First-principles data

Compound, Symmetry, Case, Method, Remark, ΔE_f [eV]
YSc3Cu4, P4/mmm, "neutral Sc vacancy (site 2 of 3), 32-atom cell, from the pure elements", GGA-PBEsol, -, 2.0
Zr3SiO8, I-42m, "neutral Zr vacancy (8-fold site), 24-atom cell, from the pure elements", GGA-PBEsol, -, 17.0
Ba3ScNb2O9, P-3m1, "neutral barium vacancy (V_{Ba}) (site 1 of 2), 30-atom cell, from the pure elements", r²SCAN, -, 3.8
Ca3Cu2O5, Immm, "neutral copper vacancy (V_{Cu}), 50-atom cell, from the pure elements", GGA-PBEsol, -, 1.2
Nb14WRh, Cmmm, "neutral tungsten antisite on the niobium site (W_{Nb}) (site 4 of 6), 32-atom cell, from the pure elements", GGA-PBEsol, -, 0.2
Nb4InC2O, P-6m2, "neutral indium vacancy (V_{In}), 32-atom cell, from the pure elements", WC, doubtful: it includes the strain energy of another functional's geometry, 2.0
Bi2Se3, P21/m, "neutral Se-on-Bi antisite (site 2 of 2), 40-atom cell, Se-rich", WC, doubtful: it includes the strain energy of another functional's geometry, 1.1
La6Al2O, Fm-3m, "neutral lanthanum interstitial (La_{i}), 36-atom cell, from the pure elements", HSE, doubtful: it includes the strain energy of another functional's geometry, 1.9
Pd15AuIn4, P4/mmm, "neutral gold antisite on the indium site (Au_{In}) (site 2 of 2), 40-atom cell, from the pure elements", r²SCAN, -, 1.7
Ga3P2As, P63mc, "neutral arsenic vacancy (V_{As}), 36-atom cell, from the pure elements", MS2, doubtful: it includes the strain energy of another functional's geometry, 3.2
Ba2TiSnO6, Fm-3m, "neutral copper interstitial (Cu_{i}), 30-atom cell, from the pure elements", vdW-DF-cx, doubtful: it includes the strain energy of another functional's geometry, 5.9
Co3NiP4, Pm, "neutral phosphorus vacancy (V_{P}) (next to 5 Co and 1 Ni), 32-atom cell, from the pure elements", SOGGA, doubtful: it includes the strain energy of another functional's geometry, 1.6
TaNb2VN4, P-6m2, "neutral Ta-on-V antisite, 32-atom cell, from the pure elements", r2SCAN+rVV10, -, -0.4
In4Ga3As2Sb5, P1, "neutral Sb-on-Ga antisite (next to 3 As and 3 Sb), 28-atom cell, from the pure elements", PET-OMAD-S (machine-learned potential), -, 0.1
Sr2Ir4AlGe3, P-4m2, "neutral iridium vacancy (V_{Ir}) (site 1 of 3), 30-atom cell, from the pure elements", MACE-MPA-0 (machine-learned potential), -, 1.5
Cd3ZnTe4, Pm, "neutral Cd vacancy (site 3 of 3), 32-atom cell, from the pure elements", r2SCAN+D3(BJ), doubtful: it includes the strain energy of another functional's geometry, 2.9
Sc10Ga3Bi3, P-62m, "neutral Bi interstitial, 32-atom cell, from the pure elements", HSE, doubtful: it includes the strain energy of another functional's geometry, -0.1
Fe4CoNi11, C2/m, "neutral Ni vacancy (site 2 of 5), 48-atom cell, from the pure elements", GAM, doubtful: it includes the strain energy of another functional's geometry, 2.3
EuAg4In8, C2/m, "neutral indium vacancy (V_{In}) (site 2 of 4), 26-atom cell, from the pure elements", HSE, doubtful: it includes the strain energy of another functional's geometry, 0.4
MnAu12Ag3, P4/mmm, "neutral gold vacancy (V_{Au}) (site 2 of 5), 32-atom cell, from the pure elements", GGA-PBEsol, -, 0.8
PdAu4In2, Cmmm, "neutral indium antisite on the gold site (In_{Au}) (site 2 of 2), 28-atom cell, from the pure elements", HSE, doubtful: it includes the strain energy of another functional's geometry, 0.1
RuRh2Pt, I-4m2, "neutral rhodium antisite on the ruthenium site (Rh_{Ru}), 32-atom cell, from the pure elements", GGA-PBEsol, -, -0.1
YCuZnAl2, I4mm, "neutral yttrium interstitial (Y_{i}), 25-atom cell, from the pure elements", BLYP, doubtful: it includes the strain energy of another functional's geometry, 5.3
ZrRhAs, P31m, "neutral rhodium vacancy (V_{Rh}), 27-atom cell, from the pure elements", SevenNet-l3i5 (machine-learned potential), -, 1.0